Simulation summary

## niobium nitride [Fm-3m], biaxial tension, ε_xx = ε_yy, σ_zz = 0, z ⊥ (100)
DFT (r2SCAN) results
remark: in r2SCAN the structure is unstable, or nearly so, even before it's strained
ε_zz at ε_xx = ε_yy = 12%: -4.7 %
ε_zz at ε_xx = ε_yy = 14%: -5.3 %
ε_zz at ε_xx = ε_yy = 16%: -5.9 %
ε_zz at ε_xx = ε_yy = 18%: -6.5 %